| Crystal | Symmetry | Case | Method | Density of states within about 0.2 eV of the Fermi energy [states/eV per atom] | Strain energy [meV/atom] | Average in-plane stress (tensile positive) [GPa] |
|---|---|---|---|---|---|---|
| AuSr2 | Pnnm | -1.2% biaxial strain in the (010) plane | OFR2 | 0.614 | 1.399 | -0.350 |
| MoTiSiGe3 | C2 | -2.25% biaxial strain in the (010) plane | AM05 | 0.425 | 19.38 | -9.607 |